First-principles data

We ran GAM on hexagonal CsAs4N3O6 (space group P6/mmm, no. 191) (shear strain of +5.4% between the [1-100] and [11-20] directions) and found that its theoretical energy gap is 2.3 eV.